DFT results

| formula | system | theory | remark | highest occupied level relative to that of the polar Pca2_1 film, aligned at the anions [eV] | CBM position referenced to the CBM of the polar Pca21 film, using anion alignment [eV] |
|---|---|---|---|---|---|
| polar Pca2₁ orthorhombic ZrO2 | in-plane cell vectors of the polar phase's (101) plane scaled by -3% biaxial strain, own orientation of lowest energy | HSE06 on r²SCAN+rVV10 geometries | not checked against measurements | 0.00 | 0.00 |
| monoclinic (P21/c) ZrO2 with Ga on 12.5% of the cation sites and compensating vacancies on 3.12% of the O sites | clamped to the polar phase's (001) plane at 0% biaxial strain, in its own lowest orientation, one quasi-random Zr28Ga4O62 cell | HSE06 on r²SCAN+rVV10 geometries | not checked against measurements; the polar phase is strongly distorted | -0.06 | -0.22 |
| orthorhombic antipolar Hf0.5Zr0.5O2 (space group No. 61, Pbca) containing calcium on 6.25% of its cation sites and charge-balancing oxygen vacancies on 3.12% of its O sites | in-plane lattice fixed to the polar phase's (111) plane at -2% biaxial strain, most stable orientation of this phase, one Hf15Zr15Ca2O62 special quasirandom structure | HSE06 on r²SCAN+rVV10 geometries | not checked against measurements | -0.10 | 0.27 |
| Ti:HfO2 in the non-polar Pbcn phase, 12.5% Ti on cation sites | in-plane lattice fixed to the polar phase's (111) plane at +2% biaxial strain, most stable orientation of this phase, one Hf28Ti4O64 special quasirandom structure | HSE06 on r²SCAN+rVV10 geometries | not checked against measurements | -0.20 | 0.18 |
| polar orthorhombic (Pca21) HfO2 with uncompensated vacancies on 3.12% of the O sites | clamped to the polar phase's (111) plane at 0% biaxial strain, in its own lowest orientation, Hf32O62 cell | HSE06 on r²SCAN+rVV10 geometries | not checked against measurements | 0.00 | 0.00 |
| orthorhombic antipolar Hf0.5Zr0.5O2 (space group No. 61, Pbca) containing barium on 3.12% of its cation sites and charge-balancing oxygen vacancies on 1.56% of its O sites | in-plane lattice fixed to the polar phase's (111) plane at -2% biaxial strain, most stable orientation of this phase, one Zr16Hf15BaO63 special quasirandom structure | HSE06 on r²SCAN+rVV10 geometries | not checked against measurements | -0.07 | 0.05 |
| monoclinic P21/c HfO2 doped with 12.5% Ce on the cation sites | in-plane lattice fixed to the polar phase's (001) plane at +2% biaxial strain, most stable orientation of this phase, one Hf28Ce4O64 special quasirandom structure | HSE06 on r²SCAN+rVV10 geometries | not checked against measurements | 0.04 | 0.23 |
| polar orthorhombic (Pca21) HfO2 with Lu on 6.25% of the cation sites and compensating vacancies on 1.56% of the O sites | clamped to the polar phase's (111) plane at +2% biaxial strain, in its own lowest orientation, one quasi-random Hf30Lu2O63 cell | HSE06 on r²SCAN+rVV10 geometries | not checked against measurements | 0.00 | 0.00 |
| ZrO2 with the monoclinic P21/c structure, N incorporated on 3.12% of anion sites, O-site vacancies (1.56%) providing charge compensation | lattice-matched to the (001) plane of the polar phase at +2% biaxial strain, in its own lowest-energy orientation, Zr32O61N2 supercell | HSE06 on r²SCAN+rVV10 geometries | not checked against measurements | -0.18 | 0.15 |
| charge-compensated Zn-doped tetragonal Hf0.5Zr0.5O2 (P42/nmc) with Zn on 3.12% of cation sites and vacancies on 1.56% of O sites | in-plane lattice fixed to the polar phase's (001) plane at -2% biaxial strain, most stable orientation of this phase, one Zr16Hf15ZnO63 special quasirandom structure | HSE06 on r²SCAN+rVV10 geometries | not checked against measurements | -0.12 | 0.31 |
| Ce-substituted Pca2₁ ZrO2, 12.5% of cation sites | in-plane lattice fixed to the polar phase's (001) plane at -2% biaxial strain, most stable orientation of this phase, one Zr28Ce4O64 special quasirandom structure | HSE06 on r²SCAN+rVV10 geometries | not checked against measurements | -0.05 | -0.13 |
| orthorhombic antipolar Hf0.5Zr0.5O2 (space group No. 61, Pbca) containing strontium on 6.25% of its cation sites and charge-balancing oxygen vacancies on 3.12% of its O sites | in-plane lattice fixed to the polar phase's (111) plane at 0% biaxial strain, most stable orientation of this phase, one Hf15Zr15Sr2O62 special quasirandom structure | HSE06 on r²SCAN+rVV10 geometries | not checked against measurements | -0.11 | 0.23 |
| HfO2:Er (Pca2₁, 6.25% cation-site substitution, 1.56% of O sites vacant for charge balance) | in-plane lattice fixed to the polar phase's (111) plane at 0% biaxial strain, most stable orientation of this phase, one Hf30Er2O63 special quasirandom structure | HSE06 on r²SCAN+rVV10 geometries | not checked against measurements; 4f levels left out | 0.00 | 0.00 |